1. 2H-WSe<sub>2</sub> [P6<sub>3</sub>/mmc, #194], O–vacancy defect pair (OSe–VSe), 2H polytype, at the measured lattice, charge -1, Cs but nearly C3v symmetry, local vibrational mode: the highest of 3: DFT-PBEsol vibrational frequency in the harmonic approximation 554 cm^-1
2. the reaction Ru(CH2CHCHCH2)(PhEt)* → Ru(CH2CHCHCH2)* + PhEt* on Ru(0001) precovered with 7.5 O per nm², 1.59 nm² cell, PhEt: ethylbenzene: harmonic transition-state theory on r2SCAN+rVV10//rev-vdW-DF2 (remark: the same calculation in rev-vdW-DF2 missed its lab check on clean surfaces' barriers; the saddle is mainly another motion than the bond's breaking; may be too fast, as any rise to the separated fragments isn't counted) log10 of the reactive uptake coefficient at 300 °C, excluding site blocking by the layer 0.0
3. GaP, Ni substitutional on Ga (NiGa), spin state with total moment 2 μB for defect charge -1 and 1 μB for defect charge -2: DD-r2SCAN (remark: such values missed their lab check) relaxation energy in charge state -1, from the equilibrium geometry of charge state -2 0.18 eV, dimensionless Huang–Rhys coupling constant S for the defect relaxing in charge state -1 from its charge -2 geometry 8.7, effective phonon energy ħΩ in charge state -1, along the -1/-2 configuration coordinate 19 meV, relaxation energy in charge state -2, from the equilibrium geometry of charge state -1 0.17 eV, dimensionless Huang–Rhys coupling constant S for the defect relaxing in charge state -2 from its charge -1 geometry 8.3, effective phonon energy ħΩ in charge state -2, along the -1/-2 configuration coordinate 18 meV
4. hydroxylated alpha-phase Al<sub>2</sub>O<sub>3</sub> (0001) with 15.3 × 10¹⁴ bridging OH groups per cm², F atom (in HF, which has no bond to the surface; bonded to H; accepting an H bond from O, donating an H bond to O) of reacted atomic F (turned into HF (with H from the slab, with no bond to the surface)), surface coverage 0.73 nm⁻²: HSE06 ΔSCF on r2SCAN+rVV10 geometries (remark: not checked against measurements; other products may be lower) F 1s binding energy shift relative to F bonded to H in gas-phase HF -4.41 eV
5. nitrogen vacancy near the interface of (1-100)-oriented GaN with Si<sub>3</sub>N<sub>4</sub>, distance from interface 2 into GaN = 1.6 Å, 4 bonds to Ga: DFT-HSE06 (remark: one site in one model; this method missed its lab check; includes rebonding) vertical CTL from q = 0 to q = -1 with respect to the GaN VBM 3.75 eV, structural relaxation energy after vertical charging, q = 0 to q = -1 0.82 eV, vertical CTL from q = -1 to q = 0 with respect to the GaN VBM 2.11 eV, structural relaxation energy after vertical charging, q = -1 to q = 0 0.81 eV, ΔQ between the relaxed geometries of charge states 0 and -1 3.5 amu^½ Å
6. Si, N–Se defect pair (NSi–SeSi), charge 0, spin 1/2, about C3v symmetry, nucleus: Si with 3 Si at 2.33 to 2.35 Å and 1 Se at 2.42 Å, with the most spin, mean of 3 alike: DD-PBE0 on HSE06 geometries (remark: the cell is far too small for this state; sensitive to the k-mesh; the isotropic part lacks core polarization) ²⁹Si isotropic hf coupling (A<sub>xx</sub> + A<sub>yy</sub> + A<sub>zz</sub>)/3 -10.5 MHz, ²⁹Si anisotropic hyperfine parameter b (with A∥ = a + 2b) -5.73 MHz
7. amorphous In-Zn oxide (In:Zn = 1:2), O atom (neighbours Zn at 1.94 Å (which has 5 O), Zn at 1.97 Å (4 O), Zn at 1.97 Å (5 O), Zn at 2.02 Å (4 O); 2.39 Å from the defect) at interstitial H (charge -1; as H on metal; nearest metals Zn at 1.7 Å, Zn at 1.7 Å, Zn at 2.6 Å, Zn at 2.7 Å and Zn at 2.9 Å): HSE06 ΔSCF on r2SCAN geometries (remark: not checked against measurements; a learned potential made the glass; usually not the lowest form at this charge; includes a lasting rearrangement of the glass; without the cell's charged background, about 0.2 eV higher per unit of positive charge) ΔE<sub>B</sub>(O 1s) with respect to the pristine-film O average -0.57 eV
8. Ge at the coincidence interface of Mo(110) with O-terminated α-quartz SiO2(0001), one solute atom per 1.19 nm², matched at 17:6 surface cells, rotated by 4.7°, SiO2 strained by -0.9% and -4.3%: DFT-r2SCAN (remark: not checked against measurements; an idealized interface, with no sites tried inside the SiO2; the partner has distorted; the conductor would break within itself first; the fracture surfaces are metastable; the bare oxygen-rich face may have a lower form) free-surface segregation energy in molybdenum, solute on the Mo fracture surface, referenced to a bulk substitutional site (negative if bound) -3.19 eV
9. monoclinic ZrO<sub>2</sub> [P2<sub>1</sub>/c, #14], Si–O defect pair (Si<sub>Zr</sub>–O<sub>i</sub>), charge -1, spin 1/2, about C1 symmetry, nucleus: O with 3 Zr at 2.01 to 2.16 Å and 1 O at 2.29 Å, 2.29 Å from the atom with the most spin: r2SCAN on HSE06 geometries (remark: this charge is never the stable one; in a test radical the isotropic part was over 25% off the all-electron value) ¹⁷O A<sub>iso</sub> -7.17 MHz, electron–nuclear dipolar coupling constant T for ¹⁷O (A∥ = A<sub>iso</sub> + 2T) -6.41 MHz
10. SiCl<sub>4</sub>* → SiCl<sub>3</sub>* + Cl* on the Ni-terminated (100) surface of δ-Ni<sub>2</sub>Si (b < a < c setting) with 5.7 CO/nm² preadsorbed, slab cell with a surface area of 1.05 nm²: RPBE//rev-vdW-DF2 (remark: the layer rearranges into a higher form than its reference, and a lower one may exist; it binds differently on the clean surface; the clean surface's value is doubtful) E<sub>TS</sub>(covered) − E<sub>TS</sub>(clean), both relative to the gas phase 1.01 eV
11. rhombohedral Bi<sub>2</sub>Te<sub>3</sub>, Ge substitutional on Te (GeTe), site 6c, coordination 3 Bi + 2 Te, d<sub>mean</sub> = 3.36 Å: DD-RSH-CAM (remark: a further charge may be stable; this method missed its lab check) lowest stable charge state -2 e
12. reaction HI* → H* + I* on Rh(111) precovered with 1.9 (EtCp) per nm², slab cell with a surface area of 1.57 nm²: RPBE//rev-vdW-DF2 (remark: not checked against measurements) ΔE<sub>rxn</sub> (species adsorbed separately) -1.99 eV
13. Mg<sub>3</sub>CdTe<sub>4</sub> [P-43m, #215], Nb substitutional on Cd (NbCd), ordered alloy, under the most favorable growth conditions for the defect, Δμ_Nb = -0.17 eV and Δμ_Cd = -0.18 eV relative to the elemental phases: r2SCAN+rVV10 with HSE06 band edges (remark: an unsure finite-size correction; not checked against measurements) energy of formation for net charge +3 with the electron chemical potential at the VBM 0.32 eV
14. clean anatase TiO<sub>2</sub>(101) surface, surface Ti atom (bonded to 5 O, and to F of the adsorbate; 0.8 Å below the adsorbate-free surface's top heavy atom; one of 2 alike) beside intact adsorbed hexafluorobutadiene, surface coverage 0.86 nm⁻²: r2SCAN ΔSCF on r2SCAN+rVV10 geometries (remark: its lab check passed, but had no case like this; at best metastable, as a reacted form is lower; less sure, as electrons probably drifted into a level that the hole pulls down; less sure for a transition metal in a compound) ΔE<sub>B</sub>(Ti 2p3/2) relative to the substrate line -0.09 eV, final-state relaxation term in BE(Ti 2p3/2) − BE(substrate Ti 2p3/2) 0.22 eV
15. tetragonal SrTiO<sub>3</sub> [I4/mcm, #140], Tc substitutional on Ti (TcTi), charge +1, spin 1, about C1 symmetry, nucleus: O with 1 Ti at 1.90 Å, 1 Tc at 2.01 Å and 2 Sr at 2.71 to 2.75 Å, 2.01 Å from the atom with the most spin: r2SCAN on HSE06 geometries (remark: some of the distortion may be the host's own; in a test radical the isotropic part was over 25% off the all-electron value) ¹⁷O A<sub>iso</sub> -2.12 MHz, electron–nuclear dipolar coupling constant T for ¹⁷O (A∥ = A<sub>iso</sub> + 2T) 2.12 MHz
16. V_O–2F complex near the interface of a-HfO<sub>2</sub> on a-SiO<sub>2</sub>, at a depth of 2.0 Å in amorphous HfO<sub>2</sub> from interface 1: TASK (remark: one site in one model; the glass itself may hold the carrier; involves a charge at which the stack's own anions bond to each other; the same calculation in HSE06 missed its lab check) trap energy E<sub>T</sub> − E<sub>V</sub> for the +2/0 transition, with respect to the a-HfO<sub>2</sub> valence band 0.13 eV
17. decomposition of Co(CO)<sub>3</sub>(NO)* to Co(CO)<sub>2</sub>(NO)* + CO* on CO-covered Al/Co-terminated CoAl(110) at 4.4 CO/nm², slab cell with a surface area of 0.91 nm²: harmonic transition-state theory on optB88-vdW//rev-vdW-DF2 (remark: the same calculation in rev-vdW-DF2 missed its lab check on clean surfaces' barriers; no saddle was found on the path; may be too fast, as any rise to the separated fragments isn't counted) log10 of the reactive uptake coefficient at 300 °C, excluding site blocking by the layer 0.0
18. amorphous Ga-Zn mixed oxide with a molar Ga-to-Zn ratio of 2:1, Ga atom (bonded to 4 O; 3.46 Å from the defect) at an O vacancy holding one H (charge +1; as H on metal; the missing O was bonded to 3 Ga; nearest metals Ga at 1.8 Å, Ga at 1.9 Å, Ga at 2.9 Å, Ga at 3.5 Å and Zn at 3.5 Å): DFT-r2SCAN (remark: not checked against measurements; a learned potential made the glass; without the cell's charged background, about 0.2 eV higher per unit of positive charge; with the core hole its sign may differ) Ga 1s XPS binding energy shift (initial-state approximation) referenced to the mean of all Ga sites in the defect-free film 0.33 eV, defect-induced initial-state shift in the Ga 1s binding energy of the same atom 0.24 eV
19. reactant-side complex (gas-phase protolysis, W(NH<sub>2</sub>)<sub>3</sub>F<sub>3</sub> + NH<sub>3</sub> → W(NH<sub>2</sub>)<sub>4</sub>F<sub>2</sub> + HF), 2S+1 = 1: ωB97X-D3(BJ) entropy with respect to the infinitely separated reactants (298 K, 1 bar) -142.8 J/(mol K), sum of Hirshfeld charges on the atoms of the first reactant -0.24 e
20. tungsten substituting for Co at the Σ5 (310)[001] symmetric tilt grain boundary in fluorite CoSi<sub>2</sub>, 1.12 solute atoms/nm²: DFT-PBEsol (remark: not checked against measurements; a lower structure may exist; a lower, rearranged form isn't counted) ΔE<sub>seg</sub>, most stable site, referenced to the like site in bulk CoSi<sub>2</sub> (negative for binding) -2.13 eV
21. In-Ga-Zn oxide (amorphous, 1:4:1 metal atomic ratio), Ga atom (bonded to 4 O; to 5 O without the defect; 2.41 Å from the defect) at an O vacancy (charge 0; the missing O was bonded to 1 In and 3 Ga; nearest metals Ga at 1.5 Å, Ga at 2.0 Å, Ga at 2.4 Å, In at 2.5 Å and Ga at 3.2 Å): DFT-r2SCAN (remark: not checked against measurements; a learned potential made the glass; with the core hole its sign may differ) Ga 1s XPS binding energy shift (initial-state approximation) referenced to the mean of all Ga sites in the defect-free film 0.10 eV, defect-induced initial-state shift in the Ga 1s binding energy of the same atom 0.22 eV
22. interfacial diffusion of Pt at the Rh(111)/α-Al<sub>2</sub>O<sub>3</sub>(0001) coincidence interface with Al termination, 3:1 coincidence cell, rotation angle 30°, Al<sub>2</sub>O<sub>3</sub> strained by -2.2% and -2.2%: RPBE (remark: the same calculation in r2SCAN missed its lab check; an idealized interface; the cell's two interfaces act on each other across the thin layer) activation energy for migration of the Pt–vacancy pair on Rh sites along [-101] 1.48 eV, activation energy for migration of the Pt–vacancy pair on Rh sites along [1-21] 1.48 eV
23. (100) facet of LiF, ligand transfer F* + SOCl2 → Cl* + SOFCl, which hands Cl to a top Li atom (originally bonded to 5 F), 1.18 nm² slab cell: HSE06-D3(BJ)//r2SCAN+rVV10 (remark: r2SCAN+rVV10 missed its lab check on barriers; a lower path may exist) intrinsic barrier from the adsorbed state 1.19 eV, energy of the TS referenced to the separated reactants 0.62 eV, E<sub>a</sub>,rev (from the adsorbed products) 1.05 eV, max_(i<j) (E<sub>j</sub> − E<sub>i</sub>) along the reaction path, including desorption 1.19 eV
24. second intermediate in the aqueous cleavage of the Si-N bond of Si(NHSiH3)(NH2)2-NHSiH3 (a cluster model of silicon nitride) by HF with HCl, 3 further explicit waters, etchant at 1 mol/L, its parts already together, associative path; at this point: adduct: ωB97M-V/SMD//B3LYP-D4 Si-N WBO (bond to leaving group) 0.65, IAO charge on the central Si atom 1.75 e, charge of the departing N atom in the intrinsic atomic orbital basis -1.15 e